{"compound": "MnSb2", "space_group": "Pa-3", "method": "r2SCAN meta-GGA", "remark": "without LO-TO splitting", "highest zone-center phonon [cm⁻¹]": 214}
{"compound": "Mg₂NiO₃ (11-20) surface", "space_group": "P-3m1, #164", "system": "thickness t = 4.5 Å", "method": "HISS", "remark": "doubtful: the run may have ended in a false, metastable or unconverged electronic or spin state", "largest spin moment on one atom [μB]": 1.597}
{"compound": "Y₃Cu₄Zn₂ (110) surface", "space_group": "C2/m, #12", "system": "thickness t = 7.8 Å", "method": "r2SCAN meta-GGA", "density of states within about 0.2 eV of the Fermi level [states/eV per atom]": 0.801}
{"compound": "akimotoite (magnesium metasilicate)", "space_group": "R-3, #148", "system": "Fe substitutional on Si, 1 of 14 replaced", "method": "r²SCAN+rVV10", "substitution energy [eV]": 5.3}
{"compound": "ScTiSi", "space_group": "P4/nmm, #129", "method": "r2SCAN meta-GGA", "density of states within about 0.4 eV of the Fermi level [states/eV per atom]": 0.811}
{"compound": "Zn₂GaMg", "space_group": "P-1, #2", "method": "N12", "density of states within about 0.4 eV of the Fermi level [states/eV per atom]": 0.320}
{"compound": "YNi₂Zn₃", "space_group": "P6/mmm, #191", "method": "HISS", "density of states within about 0.4 eV of the Fermi level [states/eV per atom]": 0.426}
{"compound": "Ca2MgPAs", "space_group": "Cmc21", "method": "GGA-PBEsol", "lowest optical phonon at the zone centre (negative if imaginary) [cm⁻¹]": 95.36}
{"compound": "SrLiSn", "space_group": "P-6m2, #187", "method": "HSE06 hybrid DFT", "calculated band gap [eV]": 0.0}
{"compound": "Ba2BiTaO6", "space_group": "R-3", "system": "In substituting for Bi, 1 in 4", "method": "r2SCAN meta-GGA", "substitution energy [eV]": -1.7}
{"compound": "Na₃NbS₂Se₂", "space_group": "Fmm2, #42", "system": "P substitutional on Se, 1 of 8 replaced", "method": "r2SCAN meta-GGA", "net spin moment of the cell [μB]": 1, "largest spin moment on one atom [μB]": 0.267}
{"compound": "V6PtAl", "space_group": "Pm-3", "system": "neutral C interstitial, 32-atom cell, from the pure elements", "method": "r2SCAN meta-GGA", "formation energy [eV]": 1.1}
{"compound": "Ta₂VRh", "space_group": "P4₂/mmc, #131", "method": "r2SCAN meta-GGA", "density of states within about 0.4 eV of the Fermi level [states/eV per atom]": 0.807}
{"compound": "ordered InTe₀.₇₅S₀.₂₅", "system": "nanosheet", "method": "r2SCAN meta-GGA", "lattice constant a [Å]": 4.228, "lattice constant b [Å]": 7.299, "mean distance to the nearest neighbour [Å]": 2.726, "height between the outermost atoms [Å]": 5.657, "mean distance from Te to its 3 nearest neighbours [Å]": 2.838}
{"compound": "Zr₂Ti₂GeSi", "space_group": "P4mm, #99", "system": "neutral antisite Ti on the Zr sublattice (next to 1 Ge and 4 Si), periodic cell with 24 atoms", "method": "vdW-DF-cx", "density of states within about 0.4 eV of the Fermi level [states/eV per atom]": 0.854}
{"compound": "ordered IrGa₀.₇₅Al₀.₂₅", "space_group": "P4/mmm, #123", "system": "neutral H interstitial, periodic cell with 32 atoms", "method": "OFR2", "density of states within about 0.4 eV of the Fermi level [states/eV per atom]": 0.299}